Relaxed structures from a DFT study of these cases:
- bis(cyclopentadienyl)dimethylhafnium adsorbed on a full inhibitor layer of acetylacetone (enol) (bound by Hacac → C5H7O2* + ½ H2; 2.5 per nm²) on bare Ru(0001)
- the reaction [C5H7O2]* + HfCp2Me2 → Me* + [C5H7O2]Hf(C5H5)2Me* (HfCp2Me2 = bis(cyclopentadienyl)dimethylhafnium) at a full inhibitor layer of acetylacetone (enol) (bound by Hacac → C5H7O2* + ½ H2; 2.5 per nm²) on bare Ru(0001)
- the reaction HfCp2Me2 → C12H15Hf* + H* (by C-H scission; HfCp2Me2 = bis(cyclopentadienyl)dimethylhafnium) at a full inhibitor layer of acetylacetone (enol) (bound by Hacac → C5H7O2* + ½ H2; 2.5 per nm²) on bare Ru(0001)
- bis(cyclopentadienyl)dimethylhafnium adsorbed on a full inhibitor layer of acetylacetone (enol) (bound by Hacac → C5H7O2* + ½ H2; 2.5 per nm²), less one molecule per cell, on bare Ru(0001)
- the reaction HfCp2Me2 → C12H15Hf* + H* (by C-H scission; HfCp2Me2 = bis(cyclopentadienyl)dimethylhafnium) at a full inhibitor layer of acetylacetone (enol) (bound by Hacac → C5H7O2* + ½ H2; 2.5 per nm²), less one molecule per cell, on bare Ru(0001)
- the reaction [C5H7O2]* + HfCp2Me2 → Me* + [C5H7O2]Hf(C5H5)2Me* (HfCp2Me2 = bis(cyclopentadienyl)dimethylhafnium) at a full inhibitor layer of acetylacetone (enol) (bound by Hacac → C5H7O2* + ½ H2; 2.5 per nm²), less one molecule per cell, on bare Ru(0001)

They can include metastable forms and reference structures, such as a clean host or a free molecule. Learned potentials proposed many of the starting structures, and made any amorphous part.

A slab (C15H21O6Ru100), relaxed in r2SCAN+rVV10 with the first 50 atoms held:
142
Lattice="13.485 0 0 -6.7425 11.6784 0 0 0 25" pbc="T T F"
Ru 0 1.557 6
Ru 2.697 1.557 6
Ru 5.394 1.557 6
Ru 8.091 1.557 6
Ru 10.788 1.557 6
Ru -1.349 3.893 6
Ru 1.348 3.893 6
Ru 4.045 3.893 6
Ru 6.742 3.893 6
Ru 9.439 3.893 6
Ru -2.697 6.229 6
Ru 0 6.229 6
Ru 2.697 6.229 6
Ru 5.394 6.229 6
Ru 8.091 6.229 6
Ru -4.046 8.564 6
Ru -1.349 8.564 6
Ru 1.348 8.564 6
Ru 4.045 8.564 6
Ru 6.742 8.564 6
Ru -5.394 10.9 6
Ru -2.697 10.9 6
Ru 0 10.9 6
Ru 2.697 10.9 6
Ru 5.394 10.9 6
Ru 1.348 0.779 8.126
Ru 4.045 0.779 8.126
Ru 6.742 0.779 8.126
Ru 9.439 0.779 8.126
Ru 12.136 0.779 8.126
Ru 0 3.114 8.126
Ru 2.697 3.114 8.126
Ru 5.394 3.114 8.126
Ru 8.091 3.114 8.126
Ru 10.788 3.114 8.126
Ru -1.349 5.45 8.126
Ru 1.348 5.45 8.126
Ru 4.045 5.45 8.126
Ru 6.742 5.45 8.126
Ru 9.439 5.45 8.126
Ru -2.697 7.786 8.126
Ru 0 7.786 8.126
Ru 2.697 7.786 8.126
Ru 5.394 7.786 8.126
Ru 8.091 7.786 8.126
Ru -4.046 10.121 8.126
Ru -1.349 10.121 8.126
Ru 1.348 10.121 8.126
Ru 4.045 10.121 8.126
Ru 6.742 10.121 8.126
Ru 5.39 1.562 10.249
Ru -1.345 3.893 10.247
Ru 1.354 3.897 10.241
Ru 4.043 3.897 10.243
Ru 2.706 6.22 10.246
Ru 5.396 6.226 10.239
Ru -1.354 8.568 10.247
Ru 1.352 8.573 10.247
Ru -2.705 10.905 10.249
Ru 0.012 10.914 10.242
Ru 2.714 10.904 10.225
Ru 0.003 1.555 10.254
Ru 2.692 1.554 10.252
Ru 8.099 1.551 10.261
Ru 10.786 1.552 10.252
Ru 6.749 3.895 10.251
Ru 9.439 3.898 10.256
Ru -2.71 6.229 10.25
Ru 0.008 6.218 10.258
Ru 8.09 6.242 10.263
Ru -4.053 8.56 10.258
Ru 4.045 8.558 10.274
Ru 6.743 8.567 10.28
Ru -5.399 10.9 10.252
Ru 5.382 10.904 10.259
Ru 1.337 0.806 12.293
Ru 4.014 0.813 12.282
Ru 6.689 0.782 12.294
Ru 12.165 0.775 12.293
Ru 0.014 3.083 12.287
Ru 2.704 3.068 12.282
Ru 5.373 3.095 12.267
Ru 8.09 3.109 12.321
Ru 10.838 3.105 12.277
Ru -1.333 5.432 12.271
Ru 6.747 5.424 12.279
Ru -2.655 7.78 12.295
Ru -0.011 7.788 12.251
Ru 2.673 7.807 12.303
Ru 5.375 7.772 12.329
Ru -1.353 10.139 12.261
Ru 1.305 10.101 12.313
Ru 4.067 10.13 12.291
Ru -4.033 10.154 12.312
Ru 6.695 10.156 12.309
Ru 4.088 5.375 12.434
Ru 9.477 5.424 12.35
Ru 1.299 5.456 12.362
Ru 8.067 7.826 12.423
Ru 9.495 0.804 12.465
O 6.759 0.654 14.398
C 4.803 5.809 14.434
C 2.313 6.239 14.446
O 2.566 7.552 14.402
O -2.756 7.722 14.409
C 0.755 10.064 14.436
C 1.024 11.465 14.44
C 9.393 1.711 14.463
O 8.3 2.623 14.509
H 6.865 5.082 14.541
C 3.455 5.345 14.52
C 9.795 5.535 14.514
C 0.98 5.756 14.539
C -3.845 6.954 14.463
O 5.044 7.209 14.527
C 8.21 9.009 14.466
O -4.119 9.795 14.477
H 6.765 10.641 14.541
C 9.112 0.314 14.56
H 7.493 2.009 14.584
H 4.104 7.594 14.598
C 8.35 7.6 14.576
H -3.361 9.11 14.554
H 11.011 3.157 14.66
H -0.281 9.815 14.686
H -2.693 5.237 14.832
H 0.228 6.495 14.812
H 3.28 4.347 14.908
H 1.485 9.397 14.883
H 0.835 4.774 14.978
H 9 4.96 14.982
H 7.529 7.049 15.014
H 3.125 11.337 14.982
H 5.632 3.954 15.097
C 5.9 5.012 15.073
C 7.059 9.729 15.093
H 11.39 1.525 15.2
C 10.596 2.272 15.16
H 6.199 9.075 15.199
H 6.073 5.366 16.098
H 7.381 10.086 16.079
H 10.318 2.577 16.176
